With r²SCAN+rVV10, we obtain for SiMe2(NMe2)2 adsorbed on a free sheet of graphene (adsorbed without dissociation, 0.77/nm²) a shortest nonbonded H···C distance between adsorbate H and surface C of 2.80 Å and a largest Δr(Si–N) upon adsorption of 0.020 Å.